| Compound | Space group | Method | Result |
|---|---|---|---|
| Li₂BiSbSe₄ | No. 10 | r2SCAN | energy above hull (E_hull) 11 meV/atom; crystal binding energy relative to isolated atoms 3.02 eV per atom; density 5.76 g cm⁻³; formation energy with SOC -0.716 eV per atom |
| MgRh₆SiAs₃ | No. 187 | r2SCAN | formation energy from the elements -0.68 eV per atom |